Simulation summary

| Formula | Space group | Case | Theory | Theoretical bandgap energy [eV] |
|---|---|---|---|---|
| rhombohedral Au2TeBr6 | R-3 | - | LDA | 1.15 |
| monoclinic Cd3SbBr3 | Pm | constrained to the Cd3SbI3 lattice | B3LYP | 1.53 |
| tetragonal MgTaCo4Ga2 intermetallic | P4/mmm | - | PBEsol+SOC | 0.00 |
| orthorhombic tungsten manganese boride WMn2B4 | Immm | biaxially strained by +4.5% in the (010) plane, cell otherwise fixed | PBEsol | 0.00 |
| orthorhombic hafnium nickel bismuth antimonide Hf4Ni4BiSb3 | Pmm2 | - | HSE06+D3(BJ) | 0.00 |
| cubic TaRuFeIn intermetallic | F-43m | - | PBEsol | 0.00 |
| monoclinic C15H7Cl2N4O2 | P21/c | pressure: 2 GPa | r2SCAN+D3(BJ) | 0.33 |
| monoclinic molybdenum manganese chloride MoMnCl5 | C2/c | - | HSE06 | 2.63 |